First-principles data

## amorphous Si3N4 with 4.3 NH2 and 4.3 NH per nm², reaction N-H* + SiMe2(C2H4CF3)(NMe2) → N-SiMe2(C2H4CF3)* + HNMe2 (SiMe2(C2H4CF3)(NMe2) = (dimethylamino)dimethyl(3,3,3-trifluoropropyl)silane), 1.16 nm² cell, gas at 10 Pa
transition-state theory on ωB97M-V//r²SCAN+rVV10 results
remark: not checked against measurements; its edge-sharing tetrahedra may be unusually reactive; one patch of a glass that a learned potential made; the slab has a lower form
E$_a$ for desorption of the gaseous product (Arrhenius, 250 °C): 0.34 eV
common logarithm of k$_{des}$ in s⁻¹ for the volatile product at 250 °C: 12.8

## bare (110) face of molybdenum, reaction C4H11OSi* + H2 → SiMe3(OMe) + H* at a full inhibitor layer of methoxytrimethylsilane (bound by SiMe3(OMe) → SiC4H11O* + ½ H2; 2.6 per nm²), 1.54 nm² supercell, gas pressure 10 Pa
transition-state theory on optB88-vdW//r²SCAN+rVV10 results
remark: r2SCAN+rVV10 missed its lab check on layers' densities and losses
E$_a$ for desorption of the gaseous product (Arrhenius, 250 °C): 0.87 eV
common logarithm of k$_{des}$ in s⁻¹ for the volatile product at 250 °C: 9.7

## methylated amorphous SiO2 (a model of SiOCH), with 2.8 Si-CH3 and 1.4 OH per nm², reaction Ru(tmm)(CO)3 → Ru(tmm)(CO)2* + CO (Ru(tmm)(CO)3 = tricarbonyl(trimethylenemethane)ruthenium) at a full inhibitor layer of acetic acid (bound by AcOH + OH* → C2H3O2* + H2O; 0.7 per nm²), 1.45 nm² cell, gas at 10 Pa
transition-state theory on ωB97M-V//r²SCAN+rVV10 results
remark: not checked against measurements; one patch of a glass that a learned potential made; the slab may have a lower form; with estimated vibrations
E$_a$ for desorption of the gaseous product (Arrhenius, 250 °C): 0.13 eV
common logarithm of k$_{des}$ in s⁻¹ for the volatile product at 250 °C: 12.8

## amorphous Al2O3 with 7.2 OH per nm², reaction [C4H12NSi]* + Mo(MeCp)(CO)2(NO) → [C4H12NSi]Mo(MeCp)(CO)(NO)* + CO (Mo(MeCp)(CO)2(NO) = dicarbonyl(methylcyclopentadienyl)(nitrosyl)molybdenum) at a full inhibitor layer of bis(dimethylamino)dimethylsilane (bound by SiMe2(NMe2)2 + H* → SiC4H12N* + C2H7N; 1.8 per nm²), 1.11 nm² cell, gas at 10 Pa
transition-state theory on HSE06-D3(BJ)//r²SCAN+rVV10 results
remark: not checked against measurements; one patch of a glass that a learned potential made; the slab has a lower form; with estimated vibrations
E$_a$ for desorption of the gaseous product (Arrhenius, 250 °C): 0.09 eV
common logarithm of k$_{des}$ in s⁻¹ for the volatile product at 250 °C: 13.0

## Cu(100), with half a layer of Cl in fourfold hollows (c(2×2)), reaction Cl* + H2 → H* + HCl, 1.01 nm² supercell, gas pressure 10 Pa
transition-state theory on r²SCAN+rVV10 results
remark: not checked against measurements
E$_a$ for desorption of the gaseous product (Arrhenius, 250 °C): 0.10 eV
log10 of the pre-exponential of the product desorption step in s⁻¹ at 250 °C: 12.8
common logarithm of k$_{des}$ in s⁻¹ for the volatile product at 250 °C: 11.9

## amorphous HfO$_2$ film surface with an areal OH density of 6.7/nm², reaction [C6H6N]* + Hf(MeCp)2Me2 → Me* + [C6H6N]Hf(MeCp)2Me (Hf(MeCp)2Me2 = dimethylbis(methylcyclopentadienyl)hafnium) at a full inhibitor layer of aniline (bound by aniline + OH* → C6H6N* + H2O; 4.2 per nm²), 1.19 nm² supercell, gas pressure 10 Pa
transition-state theory on HSE06-D3(BJ)//r²SCAN+rVV10 results
remark: not checked against measurements; one patch of a glass that a learned potential made; with estimated vibrations
E$_a$ for desorption of the gaseous product (Arrhenius, 250 °C): 1.21 eV
common logarithm of k$_{des}$ in s⁻¹ for the volatile product at 250 °C: 8.2

## hydroxylated monoclinic ZrO$_2$ (-111) surface with a bridging OH density of 4.5 nm⁻², reaction OH* + EtOH → OEt* + H2O (EtOH = ethanol), 1.33 nm² supercell, gas pressure 10 Pa
transition-state theory on rev-vdW-DF2//r²SCAN+rVV10 results
remark: not checked against measurements; an upper limit
E$_a$ for desorption of the gaseous product (Arrhenius, 250 °C): 1.09 eV
common logarithm of k$_{des}$ in s⁻¹ for the volatile product at 250 °C: 6.4

## amorphous TiO$_2$ film surface with an areal OH density of 4.1/nm², reaction O-H* + TiCl4 → O-TiCl3* + HCl, 1.46 nm² supercell, gas pressure 10 Pa
transition-state theory on r²SCAN+rVV10 results
remark: not checked against measurements; one patch of a glass that a learned potential made
E$_a$ for desorption of the gaseous product (Arrhenius, 250 °C): 0.40 eV
log10 of the pre-exponential of the product desorption step in s⁻¹ at 250 °C: 15.2
common logarithm of k$_{des}$ in s⁻¹ for the volatile product at 250 °C: 11.4

## Si(100)-(2×1):H with one H per dimer atom, reaction Mo(CO)6 → Mo(CO)5* + CO, 1.18 nm² supercell, gas pressure 10 Pa
transition-state theory on optB88-vdW//r²SCAN+rVV10 results
remark: not checked against measurements
E$_a$ for desorption of the gaseous product (Arrhenius, 250 °C): 0.16 eV
common logarithm of k$_{des}$ in s⁻¹ for the volatile product at 250 °C: 12.4

## amorphous MoO$_3$ with 4.1 × 10¹⁴ OH/cm² (model of Mo native oxide), reaction O-H* + HfCl4 → O-HfCl3* + HCl, 1.46 nm² supercell, gas pressure 10 Pa
transition-state theory on r²SCAN+rVV10 results
remark: not checked against measurements; one patch of a glass that a learned potential made
E$_a$ for desorption of the gaseous product (Arrhenius, 250 °C): 0.52 eV
log10 of the pre-exponential of the product desorption step in s⁻¹ at 250 °C: 15.6
common logarithm of k$_{des}$ in s⁻¹ for the volatile product at 250 °C: 10.5